Simulation summary

Compound	Space group	Method	Enthalpy of formation [eV/atom]
Sn2Ge5Si	P3m1	PET-MAD-S 1.6 (machine-learned potential)	0.1